r²SCAN+rVV10 predicts that AlMe3 adsorbed on GaN(0001), with OH on three in four of the top Ga atoms and H2O on the rest (coverage 0.95 per nm², intact) (remark: not checked against measurements; the slab has an unscreened polarization field; the surface is metastable, as it has a lower form; at best metastable, as a reacted form is lower in r2SCAN+rVV10) has an adsorption energy with respect to half a free trimethylaluminum dimer of -0.79 eV.
RPBE-D3(0) on r²SCAN+rVV10 geometries gives a single NO molecule on a free-standing nanoporous h-BN monolayer (one N and its three nearest neighbours removed, 6 pore-edge atoms substituted by O) (remark: r2SCAN+rVV10 missed its lab check on the few such cases measured) an adsorption energy (in its physisorption well on the way in, negative if bound) of -0.148 eV and an adsorption energy (in its physisorption well on the way out, negative if bound) of -0.065 eV.
rev-vdW-DF2 predicts that atomic P on the ferromagnetic Co(0001) surface (2.1 P atoms/nm², most stable site) (remark: this method missed its lab check on pure metals) has a phosphorus adsorption energy ΔE_ads referenced to PH3(g) − 3/2 H2(g) (negative values are exothermic) of -1.52 eV.
r²SCAN+rVV10 predicts that AlCl3 on the clean rutile GeO2(110) surface (coverage 0.93 per nm², intact) (remark: not checked against measurements; depends on the slab's thickness) has an adsorption energy using one-half the total energy of free Al2Cl6 as the zero of -1.98 eV.
rev-vdW-DF2 predicts that atomic F on the Si-terminated tetragonal MoSi2(112) surface (1.2 F atoms/nm², most stable site) (remark: this method missed its lab check on pure metals) has an adsorption energy (F taken from gaseous HF minus ½ H2, negative if exothermic) of -1.76 eV.
rev-vdW-DF2//r²SCAN+rVV10 predicts that the reaction GaCl(g) → GaCl* (adsorption of a growth species) on InN(10-10) surface without adsorbates (1.61 nm² cell) (remark: not checked against measurements) has an adsorption energy E_ads (negative if bound) of -1.99 eV.
ωB97M-V//r²SCAN+rVV10 gives BH3 on hydroxylated α-Al2O3(0001) with 15.3 bridging OH per nm² (coverage 0.73 per nm², intact) (remark: not checked against measurements) an adsorption energy using one-half the total energy of free B2H6 as the zero of -0.66 eV.
r²SCAN+rVV10 predicts that the reaction GaCH3(g) → GaCH3* (adsorption of a growth species) on clean Ge(001)-2×1 (2.56 nm² cell) (remark: not checked against measurements) has an adsorption energy E_ads (negative if bound) of -2.26 eV.
HSE06-D3//r²SCAN+rVV10 predicts that TMA/InP(110) (clean surface) (coverage 0.68 per nm², intact) (remark: the same calculation in r2SCAN+rVV10 missed its lab check) has an adsorption energy with respect to half a free trimethylaluminum dimer of -1.05 eV.
RPBE-D3(0) on r²SCAN+rVV10 geometries predicts that one Kr atom on free-standing graphene with a ten-atom hole (two fused rings) whose 8 rim atoms each carry one H (remark: r2SCAN+rVV10 missed its lab check on the few such cases measured) has an Ead at the equilibrium physisorption distance (negative means bound) of -0.141 eV.
RPBE-D3//r²SCAN+rVV10 gives AlCl3 on the pristine bixbyite In2O3 (111) surface (coverage 0.56 per nm², intact) (remark: not checked against measurements) an adsorption energy using one-half the total energy of free Al2Cl6 as the zero of -2.17 eV.
ωB97M-V//r²SCAN+rVV10 gives AlMe2Cl adsorbed on α-cristobalite SiO2(101) with 4.9 single silanols per nm² (coverage 0.61 per nm², intact) (remark: the same calculation in r2SCAN+rVV10 missed its lab check) a ΔE_ads relative to ½ [Al(CH3)2Cl]2(g) of -0.71 eV.
r²SCAN+rVV10 predicts that the AlCl3 adsorption complex on clean Ag(111) (coverage 0.87 per nm², intact) (remark: this method missed its lab check) has an adsorption energy using one-half the total energy of free Al2Cl6 as the zero of -0.65 eV.
RPBE-D3//r²SCAN+rVV10 gives AlCl3 adsorbed on bare NiO(100) (coverage 0.73 per nm², intact) (remark: not checked against measurements; no Hubbard U) an adsorption energy using one-half the total energy of free Al2Cl6 as the zero of -2.01 eV.
rev-vdW-DF2 gives the chlorine atom adsorbed on the (110) surface of molybdenum (1.8 Cl atoms/nm², most stable site) (remark: this method missed its lab check on pure metals) an adsorption energy (Cl taken from gaseous HCl minus ½ H2, negative if exothermic) of -2.14 eV.
HSE06-D3//r²SCAN+rVV10 predicts that AlMe3 adsorbed on bare wurtzite ZnO(10-10) (coverage 0.75 per nm², intact) (remark: not checked against measurements; at best metastable, as a reacted form is lower in r2SCAN+rVV10) has an adsorption energy with respect to half a free trimethylaluminum dimer of -2.04 eV.